Computed values

At the DFT (LDA) level, Cs2KNb3O9 in P3m1 shows a hole mass (harmonic mean over directions) of 1.944 m_e.

According to DFT-PBEsol, Sc2HfO in P63/mmc has a bulk modulus of 113 GPa.

According to hybrid DFT (HSE06), NiCuGe₃O₈ in Cm, #8 has a largest spin moment on one atom of 1.741 μB.

At the DFT (r2SCAN) level, scheelite-type CaMoO4 in I41/a shows an energy of formation of -2.79 eV per atom. Measurements on it find a formation enthalpy of -369.5 kcal/mol, or -2.671 eV/atom (298 K).